Computed values

Task: estimate the hybrid DFT (HSE06) result for Ti_Mg-Hᵢ in MgO (charge -1, spin 1, about C3v symmetry, nucleus: H with 1 Ti at 1.69 Å and 3 Mg at 1.79 Å, part of the defect, 1.69 Å from the atom with the most spin).
Answer: weakest principal component of the ¹H hyperfine interaction -0.64 MHz, ¹H principal hyperfine coupling constant (intermediate in magnitude) -34.1 MHz and strongest principal component of the ¹H hyperfine interaction -34.1 MHz

Q: What does hybrid DFT (HSE06) give for Hᵢ-Hᵢ in tetragonal O₄SiZr [I4₁/amd] (charge +1, spin 1/2, about C1 symmetry, nucleus: H with 1 O at 0.99 Å, part of the defect, 2.6 Å from the atom with the most spin) (remark: this charge is never the stable one)?
A: The weakest principal component of the ¹H hyperfine interaction is 7.46 MHz, the ¹H principal hyperfine coupling constant (intermediate in magnitude) is 9.64 MHz and the strongest principal component of the ¹H hyperfine interaction is 20.9 MHz.

Task: estimate the hybrid DFT (HSE06) result for C on B's site next to interstitial H in h-BN [P63/mmc] (at the measured lattice, charge +1, spin 1/2, about C3v symmetry, nucleus: H with 1 C at 1.20 Å, part of the defect and with the most spin) (remark: this charge is never the stable one).
Answer: weakest principal component of the ¹H hyperfine interaction 458 MHz, ¹H principal hyperfine coupling constant (intermediate in magnitude) 458 MHz and strongest principal component of the ¹H hyperfine interaction 507 MHz